{"compound": "layered perovskite Sr2VO4", "system": "Nb replacing vanadium, 1 in 5", "method": "r²SCAN", "near-Fermi-level density of states (DOS, window half-width ≈ 0.4 eV) [states/eV per atom]": 0.149, "spin polarization ratio near the Fermi energy [%]": 95.48, "net spin magnetic moment per cell [μB]": 5, "largest local spin magnetic moment μ_spin [μB]": 1.001}
{"compound": "rhombohedral Hf5S8", "space_group": "R-3m", "system": "Se replacing S (3-fold site), 1 in 16", "method": "r²SCAN-L", "remark": "doubtful: it includes the strain energy of another functional's geometry", "substitution energy E_sub [eV]": 0.56}